Calculated properties

Mn4Co8SnPb3 intermetallic (Pm-3m, #221); GGA-PBEsol; density of states within about 0.4 eV of the Fermi level: 0.509 states/eV per atom; spin polarisation near the Fermi level: 32.99 %; largest spin moment on one atom: 3.306 μB; magnetocrystalline anisotropy (positive for an easy axis): 0.000 meV/atom; magnetocrystalline anisotropy per volume (positive for an easy axis): 0.000 MJ/m³; orbital moment of the most magnetic element: 0.024 μB
Hf4VC5 (R-3m); r²SCAN; density of states within about 0.4 eV of the Fermi level: 0.247 states/eV per atom
NbMnPt14 intermetallic (P4/mmm, #123); optPBE-vdW; density of states within about 0.4 eV of the Fermi level: 1.023 states/eV per atom; spin polarisation near the Fermi level: 8.77 %; largest spin moment on one atom: 3.619 μB
Rh2PtNi intermetallic (P4/mmm, #123), Li_Ni defect, substituted fraction x = 1/8; GGA-PBEsol; density of states within about 0.4 eV of the Fermi level: 1.401 states/eV per atom; spin polarisation near the Fermi level: -16.89 %; net spin moment of the cell: 11.89 μB; largest spin moment on one atom: 0.793 μB
TaNb2Ge6 (C222); optPBE-vdW; density of states within about 0.4 eV of the Fermi level: 0.348 states/eV per atom
indium oxide (In3O4) (I4_1/amd, #141), Sn_In defect (4-fold site), substituted fraction x = 1/12; BEEF-vdW; density of states within about 0.4 eV of the Fermi level: 0.128 states/eV per atom
bcc W; r²SCAN+SOC; density of states within about 0.4 eV of the Fermi level: 0.395 states/eV per atom
Sc5GeS5 (C2/m, #12), Se_S defect (site 2 of 3), substituted fraction x = 1/20; r²SCAN+SOC; density of states within about 0.4 eV of the Fermi level: 0.224 states/eV per atom
La4Zn3Si5 (P-6m2); GGA-PBEsol; density of states within about 0.4 eV of the Fermi level: 0.475 states/eV per atom
Ag3In4Sn intermetallic (P3m1, #156), neutral N_i defect, simulation box of 32 atoms; r²SCAN (remark: doubtful); density of states within about 0.4 eV of the Fermi level: 0.354 states/eV per atom
α-MoB2 (P6/mmm), Al substituting for Mo, 1 in 8; HSE; density of states within about 0.4 eV of the Fermi level: 0.330 states/eV per atom
ScZnIn intermetallic (P31m, #157), Ag_Zn defect (next to 3 In and 6 Sc), substituted fraction x = 1/9; r²SCAN+SOC; density of states within about 0.4 eV of the Fermi level: 0.590 states/eV per atom